Crystal & Case & Method & Remark & Length of the new Si-O bond in the product [Å] & Length of the new H-O bond in the product [Å] \\
\hline
amorphous SiO2 with 4.1 OH per nm² & reaction O-H* + SiH4 → O-SiH3* + H2 (first ligand exchange), 1.45 nm² cell & r2SCAN+rVV10 & one patch of a glass that a learned potential made & 1.66 & 0.97 \\